When the second transition state in the aqueous cleavage of the Si-H bond of SiH(SiH3)2-H (a cluster model of silicon) by HF2⁻ (3 further explicit waters, etchant at 1 mol/L, associative path; at this point: Si-H breaks and H transfer) is calculated with B3LYP-D4/C-PCM, the Si–H distance to the leaving group is 1.853 angstrom and the magnitude of the imaginary wavenumber is 143 cm-1. When an extra Al atom in organosilicate glass (SiCOH) whose bridges are one-quarter CH₂ (Fermi level at mid-gap) is calculated with HSE06 on r²SCAN geometries (remark: not checked against measurements; the glass is a bond-switching model), the stable charge state q is 1 e. When dissociative electron attachment to gas-phase NiHCl yielding NiCl⁻ + H is calculated with PBE0-D3(BJ)//ωB97X-D3(BJ) (remark: not checked against measurements; a ground state's spin is unsure), the thermodynamic threshold (T = 0 K) is 0.97 eV. When gaseous GeCl2(NH2)2 (name: diaminodichlorogermane) is calculated with binary-encounter-Bethe (BEB) theory on Hartree-Fock orbitals with an ωB97M-V threshold (remark: not checked against measurements), the 12 eV total electron ionisation (EI) cross-section is 0.320 Å², the 15 eV total electron ionisation (EI) cross-section is 1.73 Å², the 20 eV total electron ionisation (EI) cross-section is 4.86 Å², the 30 eV total electron ionisation (EI) cross-section is 9.38 Å², the 50 eV total electron ionisation (EI) cross-section is 13.1 Å² and the 70 eV total electron ionisation (EI) cross-section is 13.9 Å². We ran HISS + transition-state theory with a kT/h prefactor on Si_2O≡Si dangling bond near the Si(001)/Al₂O₃ interface (0.6 Å into the Si from interface 1, the upper (001) face of Si against Al2O3, total charge +1, reaction: Si-H + H on an anion → bare Si + H2) (remark: one path at one site in one model; the same calculation in HSE06 missed its lab check) and found that its log₁₀ of the forward reaction rate (s⁻¹) including zero-point energy at 125 °C is -2.6 and its log₁₀ of the forward reaction rate (s⁻¹) including zero-point energy at 400 °C is 4.0. We ran r²SCAN+rVV10 on the reaction Al-O + CH3OH → Al-OCH3 + H-O of one molecule with one Al-O bond in amorphous Al2O3 (at one 1.81 Å bond picked as typical, with the attacked Al bonded to 4 O, and the leaving O to 4 Al at angles of 105°, 106° and 109° to the bond) (remark: this method missed its lab check on reaction energies; a learned potential made the glass; other bonds change too; the search is unsure in glasses with a metal; includes a lasting rearrangement of the glass) and found that its reaction Gibbs energy at 25 °C and 1 bar partial pressure of each gas is 4.93 eV, its reaction Gibbs energy at 400 °C and 1 bar partial pressure of each gas is 5.76 eV and its reaction Gibbs energy at 900 °C and 1 bar partial pressure of each gas is 6.82 eV. We ran r²SCAN+rVV10 on a Mo atom (in Cl2HMoOS; bonded to O, 2 Cl and S, and to O of the surface) of the adsorbed product of the step O-MoOCl3* + H2S → O-MoOCl2(SH)* + HCl (earlier: MoOCl4 binds at O-H and loses Cl as HCl) on α-cristobalite SiO2(101) with 4.9 single silanols per nm² (coverage 0.61 per nm²) (remark: the product may have lower forms) and found that its bond length d(Mo-O) is 1.66 angstrom, its smallest bond length d(Mo–Cl) is 2.31 angstrom, its longest Mo–Cl bond is 2.34 angstrom, its bond length d(Mo-S) is 2.40 angstrom, its Mo(adsorbate)-O(surface) bond distance is 1.84 angstrom and its vertical offset Δz from the highest non-H atom of the pre-adsorption surface is 1.8 angstrom. We ran HSE06-D3(BJ)//r²SCAN+rVV10 on the reaction F* + aniline → NHPh* + HF on amorphous Si₃N₄ surface with 4.3 F atoms and 4.3 NH groups per nm² (1.16 nm² cell) (remark: not checked against measurements; its edge-sharing tetrahedra may be unusually reactive; one patch of a glass that a learned potential made; the slab has a lower form) and found that its reaction energy to the adsorbed products, relative to the separated reactants is 0.35 eV, its reaction energy including product desorption, relative to the separated reactants is 0.54 eV and its energy of desorption of the volatile product is 0.19 eV. When the band of the bend of SiH bonded to two Cl and Ge (the lower in wavenumber of 2 such; one mode per cell) at the reacting site after the step SiH2Cl2(g) → SiHCl2* + H* (at two bonded surface atoms (bare Ge and bare Ge)) on otherwise H-covered Ge(110) (1.4 nm² cell) is calculated with GGA-PBEsol (remark: not checked against measurements; the product may have lower forms), the IR intensity per cell with the field normal to the surface is 53 km/mol. When gas-phase dissociative attachment (e + P(OH)₃ → OH⁻ + P(OH)₂) is calculated with r²SCAN-D4//ωB97X-D3(BJ) (remark: not checked against measurements), the thermodynamic threshold (T = 0 K) is 2.70 eV. When the aqueous cleavage of the Ge-Ge bond of Ge(GeH3)(SiH3)(OH)-GeH3 (a cluster model of SiGe) by OH⁻ (3 further explicit waters, etchant at 1 mol/L, associative path) is calculated with LC-ωPBE-D3(BJ)/SMD//B3LYP-D4 (remark: this method missed its lab check; the change with temperature is unreliable; ωB97M-V's barriers for Ge and SiGe are far above those from measured etch rates), the log₁₀(k_TST/s⁻¹) per bond (80 °C, [etchant] = 1 M) is -2.3. We ran HSE06 on r²SCAN geometries on Sc on B's site at the intrinsic stacking fault on (111) in BN in F-43m (charge 0) (remark: not checked against measurements) and found that its E_seg at the site nearest the fault plane, negative for binding is -0.714 eV. We ran r²SCAN on an O atom (bonded to 1 In, 1 Ga and 1 Zn; 3.50 Å from the defect) at an O vacancy (charge 0; the missing O was bonded to 4 Zn; nearest metals Zn at 1.5 Å, Zn at 1.8 Å, Zn at 1.9 Å, Zn at 2.8 Å and Zn at 3.3 Å) in amorphous indium gallium zinc oxide with an atomic ratio of In:Ga:Zn = 1:1:4 (remark: such values missed their lab check; a learned potential made the glass; the sign means little, as η is near 1) and found that its nuclear quadrupole coupling constant C_Q of ¹⁷O is 4.16 MHz and its quadrupole asymmetry parameter η is 1. When the reaction Ru(CH₂CHCH₂)* + O* → Ru* + CH₂CHCH₂O* on Ru(0001) is calculated with RPBE//rev-vdW-DF2 (remark: this method puts whole depositions too far uphill), the reaction energy E_rxn, non-interacting separate adsorbates is 1.36 eV. When the reaction C2H2* → 2 CH* on Rh(111) precovered with 15.9 Zn per nm² (1.01 nm² cell) is calculated with optB88-vdW//rev-vdW-DF2 (remark: not checked against measurements), the reaction energy E_rxn, non-interacting separate adsorbates is 2.00 eV. We ran HSE06 on r²SCAN geometries on an O vacancy (charge +1; the missing O was bonded to 1 Ga and 2 Zn; nearest metals Ga at 1.7 Å, Zn at 1.9 Å, Zn at 2.3 Å, Zn at 3.3 Å and Zn at 3.6 Å) in non-crystalline Ga-Zn oxide of metal composition Ga:Zn = 1:5 (remark: not checked against measurements; a learned potential made the glass; the structure isn't a minimum in HSE06; this form is never the stable one in HSE06) and found that its standard deviation of the full EPR spectrum due to In, Ga and H hyperfine splittings is 72.1 mT, its standard deviation of the complete electron paramagnetic resonance line shape from hyperfine coupling to all indium, gallium and hydrogen nuclei but the single largest contributor is 0.6 mT and its spin participation number divided by the number of atoms in the cell (N ≈ 150) is 0.039.